r2SCAN+rVV10 predicts that monoclinic indium ruthenium iodide In₂RuI₈ (C2/m) has a ΔE_f of -0.43 eV atom⁻¹.
r2SCAN+rVV10 predicts that a random alloy of PbTeS (88.6% S) (Fm3̄m) has a ΔE_f of -0.63 eV atom⁻¹.
DFT (r2SCAN) predicts that Zr5N2 (C2/c) has a ΔE_f of -1.17 eV atom⁻¹.
r2SCAN+rVV10 predicts that a random alloy of Sn0.762Pt0.238Se2 (P-3m1) has a ΔE_f of -0.46 eV atom⁻¹.